GGA-PBEsol run on ordered YSc1.5Ga0.5N3 (space group P3m1) finished: heat of formation = -1.64 eV per atom